r²SCAN with semicore states run on non-crystalline Ga-Zn oxide of metal composition Ga:Zn = 1:1, O atom (bonded to 2 Ga and 1 Zn at 1.86 to 1.87 Å), pristine structure from quench run 6 (remark: such values missed their lab check; a learned potential made the glass) finished: ¹⁷O C_Q = 5.23 MHz
HSE06 on r²SCAN geometries run on amorphous In-Ga-Zn oxide (In:Ga:Zn = 4:1:1), O atom (bonded to 3 In and 1 Zn; 3.07 Å from the defect) at an O vacancy with one H 4.1 Å away (charge -1; as H on metal; the missing O was bonded to 3 In and 1 Ga; the metals nearest to the vacant site are In at 1.6 Å, In at 1.7 Å, In at 2.5 Å, In at 3.3 Å and In at 3.4 Å) (remark: such values missed their lab check; a learned potential made the glass; it may ionize in a larger cell; metals trap two of the electrons, and in HSE06 such forms are almost never as stable as charge +1) finished: ¹⁷O C_Q = 3.81 MHz
r²SCAN run on amorphous Ga-Zn oxide (Ga:Zn = 5:1), O atom (bonded to 2 Ga and 2 Zn; 3.97 Å from the defect) at an O vacancy holding one H (charge +1; as H on metal; the missing O was bonded to 3 Ga; nearest metals Ga at 1.6 Å, Ga at 2.0 Å, Ga at 3.0 Å, Ga at 3.1 Å and Zn at 3.3 Å) (remark: such values missed their lab check; a learned potential made the glass; includes a lasting rearrangement of the glass; the sign means little, as η is near 1) finished: ¹⁷O C_Q = 2.64 MHz, asymmetry parameter of the nuclear quadrupole interaction = 0.93
LAK on r²SCAN geometries run on amorphous 2:3:1 indium-gallium-zinc oxide, O atom (bonded to 1 Ga and 3 Zn at 1.89 to 2.11 Å), pristine structure from quench run 6 (remark: such values missed their lab check; a learned potential made the glass) finished: ¹⁷O C_Q = 2.39 MHz
LAK on r²SCAN geometries run on non-crystalline Ga-Zn oxide of metal composition Ga:Zn = 1:5, O atom (bonded to 1 Ga and 3 Zn at 1.87 to 2.06 Å), pristine structure from quench run 5 (remark: such values missed their lab check; a learned potential made the glass) finished: ¹⁷O C_Q = 3.32 MHz
LAK on r²SCAN geometries run on amorphous 3:2:1 indium-gallium-zinc oxide, O atom (bonded to 2 In and 1 Ga at 1.81 to 2.13 Å), pristine structure from quench run 3 (remark: such values missed their lab check; a learned potential made the glass) finished: ¹⁷O C_Q = 4.62 MHz
LAK on r²SCAN geometries run on non-crystalline In-Zn oxide of metal composition In:Zn = 5:1, O atom (bonded to 3 In and 1 Zn at 2.04 to 2.45 Å), pristine structure from quench run 4 (remark: such values missed their lab check; a learned potential made the glass) finished: ¹⁷O C_Q = 3.95 MHz
LAK on r²SCAN geometries run on non-crystalline Ga-Zn oxide of metal composition Ga:Zn = 2:1, O atom (bonded to 2 Ga and 1 Zn at 1.86 to 1.95 Å) (the lower in coupling of 2 such), pristine structure from quench run 5 (remark: such values missed their lab check; a learned potential made the glass) finished: ¹⁷O C_Q = 5.25 MHz
LAK on r²SCAN geometries run on amorphous 5:1:3 indium-gallium-zinc oxide, O atom (bonded to 3 In and 1 Zn; 3.27 Å from the defect) at interstitial H (charge -1; as a hydroxyl; nearest metals In at 2.3 Å, Zn at 2.5 Å, In at 2.5 Å, In at 2.7 Å and Zn at 3.0 Å) (remark: such values missed their lab check; a learned potential made the glass; metals trap two of the electrons, and in HSE06 such forms are almost never as stable as charge +1; includes a lasting rearrangement of the glass) finished: ¹⁷O C_Q = -0.65 MHz
LAK on r²SCAN geometries run on non-crystalline In-Ga oxide of metal composition In:Ga = 3:1, O atom (bonded to 4 In; 2.47 Å from the defect) at an O vacancy holding one H (charge -1; as H on metal; the missing O was bonded to 3 In and 1 Ga; nearest metals In at 1.9 Å, In at 2.0 Å, Ga at 2.1 Å, In at 2.7 Å and Ga at 3.7 Å) (remark: such values missed their lab check; a learned potential made the glass; it may ionize in a larger cell; metals trap two of the electrons, and in HSE06 such forms are almost never as stable as charge +1) finished: ¹⁷O C_Q = -1.50 MHz
HSE06 on r²SCAN geometries run on non-crystalline In-Zn oxide of metal composition In:Zn = 2:1, O atom (bonded to 2 In and 1 Zn; 3.54 Å from the defect) at interstitial H (charge -1; as a hydroxyl; nearest metals Zn at 2.4 Å, In at 2.8 Å, In at 2.9 Å, In at 3.0 Å and In at 3.1 Å) (remark: such values missed their lab check; a learned potential made the glass; metals trap two of the electrons, and in HSE06 such forms are almost never as stable as charge +1) finished: ¹⁷O C_Q = -3.51 MHz
HSE06 on r²SCAN geometries run on amorphous 5:1:6 indium-gallium-zinc oxide, O atom (bonded to 4 In; 3.37 Å from the defect) at an O vacancy with one H 3.2 Å away (charge -1; as H on metal; the missing O was bonded to 1 In, 1 Ga and 1 Zn; the metals nearest to the vacant site are In at 1.7 Å, In at 2.0 Å, In at 2.3 Å, Zn at 2.3 Å and Zn at 3.7 Å) (remark: such values missed their lab check; a learned potential made the glass; the structure isn't a minimum in HSE06; metals trap two of the electrons, and in HSE06 such forms are almost never as stable as charge +1) finished: ¹⁷O C_Q = 2.21 MHz
HSE06 on r²SCAN geometries run on amorphous 2:1:3 indium-gallium-zinc oxide, O atom (bonded to 4 Zn; 3.04 Å from the defect) at interstitial H (charge -1; as H on metal; nearest metals Zn at 1.7 Å, Ga at 1.8 Å, In at 2.6 Å, Ga at 3.0 Å and Zn at 3.0 Å) (remark: such values missed their lab check; a learned potential made the glass; usually not the lowest form at this charge) finished: ¹⁷O C_Q = -1.79 MHz
HSE06 on r²SCAN geometries run on amorphous 1:4:1 indium-gallium-zinc oxide, O atom (bonded to 2 In and 1 Ga; 3.26 Å from the defect) at interstitial H (charge +1; as a hydroxyl; nearest metals Ga at 2.4 Å, Ga at 2.4 Å, Ga at 2.8 Å, Zn at 3.0 Å and Ga at 3.1 Å) (remark: such values missed their lab check; a learned potential made the glass) finished: ¹⁷O C_Q = 6.81 MHz
LAK on r²SCAN geometries run on amorphous In-Zn oxide (In:Zn = 1:2), O atom (bonded to 1 In and 3 Zn; 2.90 Å from the defect) at interstitial H (charge -1; as H on metal; nearest metals Zn at 1.8 Å, In at 2.0 Å, In at 2.1 Å, Zn at 2.9 Å and Zn at 2.9 Å) (remark: such values missed their lab check; a learned potential made the glass; usually not the lowest form at this charge; includes a lasting rearrangement of the glass; the sign means little, as η is near 1) finished: ¹⁷O C_Q = 1.90 MHz
HSE06 on r²SCAN geometries run on non-crystalline In-Zn oxide of metal composition In:Zn = 1:3, O atom (bonded to 1 In and 3 Zn; 2.91 Å from the defect) at an O vacancy with one H 2.5 Å away (charge -1; as H on metal; the missing O was bonded to 1 In and 3 Zn; the metals nearest to the vacant site are Zn at 1.5 Å, Zn at 1.7 Å, In at 2.1 Å, Zn at 2.1 Å and Zn at 3.1 Å) (remark: such values missed their lab check; a learned potential made the glass; it may ionize in a larger cell; metals trap two of the electrons, and in HSE06 such forms are almost never as stable as charge +1) finished: ¹⁷O C_Q = 4.06 MHz
LAK on r²SCAN geometries run on amorphous 1:1:2 indium-gallium-zinc oxide, O atom (bonded to 2 In and 1 Ga at 1.81 to 2.12 Å), pristine structure from quench run 8 (remark: such values missed their lab check; a learned potential made the glass) finished: ¹⁷O C_Q = 4.48 MHz
LAK on r²SCAN geometries run on amorphous In-Ga-Zn oxide (In:Ga:Zn = 3:1:1), O atom (bonded to 3 In at 1.99 to 2.13 Å), defect-free, quenched sample 6 (remark: such values missed their lab check; a learned potential made the glass; the sign means little, as η is near 1) finished: ¹⁷O C_Q = 4.17 MHz
LAK on r²SCAN geometries run on non-crystalline In-Ga oxide of metal composition In:Ga = 2:1, O atom (bonded to 3 In and 1 Ga at 1.94 to 2.27 Å), pristine structure from quench run 3 (remark: such values missed their lab check; a learned potential made the glass; the sign means little, as η is near 1) finished: ¹⁷O C_Q = 1.90 MHz
HSE06 on r²SCAN geometries run on amorphous InGaZnO4, O atom (bonded to 1 Ga and 3 Zn; 2.44 Å from the defect) at an O vacancy with one H 3.5 Å away (charge -1; as H on metal; the missing O was bonded to 3 In and 1 Zn; the metals nearest to the vacant site are Zn at 1.5 Å, Zn at 1.7 Å, Zn at 1.8 Å, Zn at 2.4 Å and Zn at 3.2 Å) (remark: such values missed their lab check; a learned potential made the glass; metals trap two of the electrons, and in HSE06 such forms are almost never as stable as charge +1; includes a lasting rearrangement of the glass) finished: ¹⁷O C_Q = 3.40 MHz
r²SCAN run on amorphous In-Ga oxide (In:Ga = 1:5), O atom (bonded to 3 Ga; 2.36 Å from the defect) at an O vacancy holding two H (charge 0; as two H on metals; the missing O was bonded to 3 Ga; nearest metals Ga at 2.0 Å, Ga at 2.1 Å, Ga at 2.5 Å, Ga at 3.4 Å and In at 3.5 Å) (remark: such values missed their lab check; a learned potential made the glass) finished: ¹⁷O C_Q = 5.35 MHz, asymmetry parameter of the nuclear quadrupole interaction = 0.43
LAK on r²SCAN geometries run on amorphous In-Ga oxide (In:Ga = 1:2), O atom (bonded to 2 In and 2 Ga; to 1 In and 2 Ga without the defect; 2.49 Å from the defect) at an O vacancy (charge 0; the missing O was bonded to 3 Ga; nearest metals Ga at 1.4 Å, Ga at 1.6 Å, Ga at 2.3 Å, In at 3.2 Å and In at 3.7 Å) (remark: such values missed their lab check; a learned potential made the glass; includes a lasting rearrangement of the glass) finished: ¹⁷O C_Q = 2.69 MHz
LAK on r²SCAN geometries run on amorphous 3:1:2 indium-gallium-zinc oxide, O atom (bonded to 1 In, 1 Ga and 1 Zn; 3.81 Å from the defect) at an O vacancy (charge +2; the missing O was bonded to 3 In; nearest metals In at 2.5 Å, In at 2.6 Å, In at 3.0 Å, Zn at 3.2 Å and Zn at 3.4 Å) (remark: such values missed their lab check; a learned potential made the glass) finished: ¹⁷O C_Q = 4.42 MHz
r²SCAN run on non-crystalline In-Ga oxide of metal composition In:Ga = 1:1, O atom (bonded to 2 In and 1 Ga; 3.12 Å from the defect) at an O vacancy (charge 0; the missing O was bonded to 1 In and 2 Ga; nearest metals Ga at 1.5 Å, Ga at 1.7 Å, In at 2.3 Å, In at 3.5 Å and In at 3.6 Å) (remark: such values missed their lab check; a learned potential made the glass) finished: ¹⁷O C_Q = 2.98 MHz, asymmetry parameter of the nuclear quadrupole interaction = 0.37